oxygen vacancy (V_O) in amorphous indium tungsten zinc oxide with In:W:Zn = 3:1:2, site average
functional: DFT-r2SCAN
remark: a learned potential made the glass; not checked against measurements; the RPA puts such levels lower in energy; single trapped electrons weren't searched, and may be lower in hybrids; some of its traps are shallow in r2SCAN, and may ionise in a larger cell; at some sites another trap is over 1 eV lower
(0/2+) CTL below the CBM: 0.01 eV
thermodynamic transition level ε(+2/0) measured downwards from the CBM, after any downhill hop in each charge state: -0.05 eV

Cd_BV_N centre in freestanding single-layer hexagonal BN
functional: DFT-HSE06
remark: the conduction band edge is a weakly bound state; such values missed their lab check
(0/1+) CTL below the CBM: 5.98 eV
(1-/0) CTL below the CBM: 0.95 eV

interstitial hydrogen in amorphous indium hafnium zinc oxide (In:Hf:Zn = 3:1:2), 145-atom model no. 1
functional: DFT-r2SCAN
remark: a learned potential made the glass; not checked against measurements; the RPA puts such levels lower in energy
charge transition level ε(+1/-1) below the CBM using the lowest-energy site of each charge state (-1 state restricted to the hydride): -0.63 eV
E$_{CBM}$ − ε(+1/-1), each charge state in its own ground-state site: -0.30 eV

V_O defect in amorphous In$_{2}$O$_{3}$, averaged over samples
functional: HISS
remark: a learned potential made the glass; not checked against measurements; some of its traps are shallow in r2SCAN, and may ionise in a larger cell
E$_{CBM}$ − ε(+2/0), each charge state in its own ground-state site: -0.43 eV

substitutional N on the O site in amorphous Ga-Zn-O (Ga:Zn = 5:1), at the oxygen site whose three bonds to gallium measured 1.84, 1.88 and 1.90 Å before defect formation
functional: DFT-r2SCAN
remark: a learned potential made the glass; not checked against measurements, and a related check on crystals missed; a single hole may be bound too weakly; one site in one model
(0/1+) CTL below the CBM: 1.81 eV
(1-/0) CTL below the CBM: 1.07 eV
(0/1+) CTL above the VBM: 0.42 eV
(1-/0) CTL above the VBM: 1.16 eV

N on O's site in amorphous InGaZnO4, at an O site originally bonded to Ga at 1.92 Å, Zn at 2.00 Å, Ga at 2.11 Å, In at 2.25 Å
functional: DFT-r2SCAN
remark: a learned potential made the glass; not checked against measurements, and a related check on crystals missed; a single hole may be bound too weakly; one site in one model
(0/1+) CTL below the CBM: 0.70 eV
(0/1+) CTL above the VBM: 0.60 eV

interstitial oxygen in amorphous indium gallium zinc oxide (In:Ga:Zn = 3:1:2), site whose relaxed q = 0 state is a peroxy group, bonds in Å: first O to Zn 1.99, In 2.29 and In 2.36, second O to In 2.15 and 2.48
functional: HISS
remark: a learned potential made the glass; not checked against measurements, and a related check on crystals missed; one site in one model
(2-/0) CTL below the CBM: 1.39 eV
(2-/0) CTL above the VBM: 1.72 eV

substitutional Cl on the O site in amorphous Ga-Zn-O (Ga:Zn = 1:2), O site originally coordinated by Ga (1.92 Å) and three Zn (1.96, 1.99 and 2.09 Å)
functional: DD-PBE0
remark: a learned potential made the glass; not checked against measurements; one site in one model; one of its charges may have a lower form; includes a lasting rearrangement of the glass
(1-/1+) CTL below the CBM: -0.10 eV

oxygen vacancy (V_O) in amorphous indium gallium zinc oxide with In:Ga:Zn = 1:4:1, 174-atom model no. 6
functional: DFT-r2SCAN
remark: a learned potential made the glass; not checked against measurements; the RPA puts such levels lower in energy
E$_{CBM}$ − ε(+2/0), each charge state in its own ground-state site: -0.09 eV

interstitial H in amorphous Sn-Zn oxide (Sn:Zn = 1:1), 155-atom sample no. 6
functional: DFT-r2SCAN
remark: a learned potential made the glass; not checked against measurements; the RPA puts such levels lower in energy; the trap may ionise in a larger cell
E$_{CBM}$ − ε(+1/-1), each charge state in its own ground-state site: -1.11 eV

α-As2Te3 (C2/m), H on Te's site, on the 4i site with 3 As neighbours at a mean 2.80 Å
functional: DFT-HSE06
remark: a lower state may be missing; spin-orbit coupling matters here, and is left out; a charge may not be stable; this method missed its lab check
(1-/1+) CTL below the CBM: 0.08 eV

interstitial O in amorphous In-Ga-Zn oxide (In:Ga:Zn = 2:1:2), at a site where it rests at charge 0 as a peroxide ion, with O bonded to Ga at 2.12 Å, In at 2.23 Å, and O bonded to Ga at 1.94 Å, Zn at 1.97 Å
functional: DFT-HSE06
remark: a learned potential made the glass; not checked against measurements, and a related check on crystals missed; a single hole may be bound too weakly; one site in one model; includes a lasting rearrangement of the glass
(1-/0) CTL below the CBM: 0.54 eV
(2-/1-) CTL below the CBM: 1.38 eV
(1-/0) CTL above the VBM: 1.83 eV
(2-/1-) CTL above the VBM: 1.00 eV

interstitial O$_{2}$ in an amorphous In–Ga–Zn oxide with atomic ratio In:Ga:Zn = 2:1:3, averaged over sites lining the voids
functional: DFT-r2SCAN
remark: a learned potential made the glass; not checked against measurements, and a related check on crystals missed
(2-/0) CTL below the CBM: 0.39 eV
(1-/0) CTL below the CBM: 0.38 eV

interstitial H in amorphous In-Sn-Zn oxide (In:Sn:Zn = 1:1:1), mean over samples
functional: DFT-HSE06
remark: a learned potential made the glass; not checked against measurements; the RPA puts such levels lower in energy; some of its traps are shallow in r2SCAN, and may ionise in a larger cell
E$_{CBM}$ − ε(+1/-1), each charge state in its own ground-state site: -0.75 eV

Cl on O's site in amorphous Ga-Zn oxide (Ga:Zn = 2:1), at an O site originally bonded to Ga at 1.82 Å, Ga at 1.84 Å, Zn at 1.95 Å
functional: HSE06 (relaxed in HSE06)
remark: a learned potential made the glass; not checked against measurements; one site in one model; one of its charges may have a lower form; includes a lasting rearrangement of the glass
(1-/1+) CTL below the CBM: -0.52 eV

a-InGaZnO (In:Ga:Zn = 1:1:4) with one O atom replaced by N, O site with Ga–O = 1.83 Å, Zn–O = 1.98 Å and In–O = 2.05 Å before defect formation
functional: DFT-r2SCAN
remark: a learned potential made the glass; not checked against measurements, and a related check on crystals missed; a single hole may be bound too weakly; one site in one model; includes a lasting rearrangement of the glass
(0/1+) CTL below the CBM: 0.10 eV
(0/1+) CTL above the VBM: 1.04 eV

substitutional F on the O site in amorphous In-Ga-O (In:Ga = 1:2), O site, original bond lengths 1.83 Å (Ga), 2.06 Å (In), 2.15 Å (In)
functional: HISS
remark: a learned potential made the glass; not checked against measurements; one site in one model; one of its charges may have a lower form; it settled at another place or with other bonds; includes a lasting rearrangement of the glass
(1-/1+) CTL below the CBM: 0.24 eV

tetragonal perovskite BaTiO$_{3}$, C$_\text{Ba}$ center
functional: r²SCAN with HSE06 band edges
remark: the perfect host is probably unstable at 0 K; the host's gap is unsure
(0/2+) CTL below the CBM: 0.22 eV

interstitial oxygen in amorphous indium gallium zinc oxide (In:Ga:Zn = 4:2:3), where, in charge state 0, a peroxide bond joins an O lying 1.91 Å from Zn and 2.18 Å from In to an O lying 2.22, 2.28 and 2.31 Å from three In atoms
functional: DD-PBE0
remark: a learned potential made the glass; not checked against measurements, and a related check on crystals missed; a single hole may be bound too weakly; one site in one model; a lower form of another sort isn't counted
(1-/0) CTL below the CBM: 1.12 eV
(2-/1-) CTL below the CBM: 1.79 eV
(1-/0) CTL above the VBM: 1.88 eV
(2-/1-) CTL above the VBM: 1.21 eV

ferroelectric LiTaO$_{3}$, Mg$_\text{Li}$ center
functional: DFT-HSE06
remark: a less sure level; may be too deep; the host's gap is unsure; this method missed its lab check
(0/1+) CTL below the CBM: 0.18 eV

a-InGaZnO (In:Ga:Zn = 1:2:1) with one O atom replaced by F, O site with Ga–O = 1.84 Å, Zn–O = 1.92 Å and In–O = 2.10 Å before defect formation
functional: DD-PBE0
remark: a learned potential made the glass; not checked against measurements; one site in one model; one of its charges may have a lower form; includes a lasting rearrangement of the glass
(1-/1+) CTL below the CBM: -0.21 eV

interstitial oxygen in amorphous indium gallium zinc oxide (In:Ga:Zn = 3:1:1), at the position where it settles into a peroxide moiety at charge 0, one O threefold coordinated by In at 2.26, 2.29 and 2.31 Å, the other twofold at 2.27 and 2.28 Å
functional: DFT-r2SCAN
remark: a learned potential made the glass; not checked against measurements, and a related check on crystals missed; a single hole may be bound too weakly; one site in one model; includes a lasting rearrangement of the glass
(2-/1-) CTL below the CBM: 0.22 eV
(2-/1-) CTL above the VBM: 0.73 eV

O interstitial inside the layer of free-standing monolayer 2H-MoTe$_{2}$
functional: DFT-HSE06
remark: the defect holds the carrier little better than the perfect sheet does; a charge is only barely stable; such values missed their lab check
(1-/0) CTL below the CBM: 0.07 eV

molybdenite (MoS$_{2}$) (P6$_{3}$/mmc), B$_\text{Mo}$ center
functional: DD-RSH-CAM
remark: this method missed its lab check
(2-/1-) CTL below the CBM: 0.36 eV